First-principles data

1. Co3Ni (space group Pmma), partner: MgO(001): r2SCAN work of adhesion to MgO(001) by r2SCAN 1.67 J/m², wetting ratio with MgO(001) by r2SCAN 0.31
2. TaRu$_{4}$Al$_{3}$ (space group Im-3m, #229), partner: MgO(001): r2SCAN work of adhesion to MgO(001) by r2SCAN 2.03 J/m², wetting ratio with MgO(001) by r2SCAN 0.32
3. YHf$_{2}$Zr$_{6}$Al$_{3}$ (space group P4mm, #99), partner: MgO(001): r2SCAN work of adhesion to MgO(001) by r2SCAN 1.71 J/m²
4. Ti$_{4}$C$_{3}$N (space group R-3m, #166), partner: MgO(001): r2SCAN work of adhesion to MgO(001) by r2SCAN 1.93 J/m², wetting ratio with MgO(001) by r2SCAN 0.58, energy of the interface with MgO(001) by r2SCAN 0.83 J/m²
5. LaRuSiF (space group P4/nmm, #129), partner: MgO(001): r2SCAN work of adhesion to MgO(001) by r2SCAN 0.82 J/m², wetting ratio with MgO(001) by r2SCAN 0.47
6. Ta$_{3}$N (space group Fddd, #70), partner: MgO(001): r2SCAN work of adhesion to MgO(001) by r2SCAN 0.87 J/m², wetting ratio with MgO(001) by r2SCAN 0.14
7. Nb$_{2}$Be (space group I4/mcm, #140), partner: MgO(001): r2SCAN work of adhesion to MgO(001) by r2SCAN 1.41 J/m², wetting ratio with MgO(001) by r2SCAN 0.25
8. Sc$_{5}$Co$_{2}$Bi (space group P4/mmm, #123), partner: MgO(001): r2SCAN work of adhesion to MgO(001) by r2SCAN 1.44 J/m²
9. TiTa3 (space group Immm), partner: MgO(001): r2SCAN work of adhesion to MgO(001) by r2SCAN 0.81 J/m², wetting ratio with MgO(001) by r2SCAN 0.17
10. Hf$_{5}$Ti$_{2}$CuAl (space group Cmmm, #65), partner: MgO(001): r2SCAN work of adhesion to MgO(001) by r2SCAN 1.87 J/m²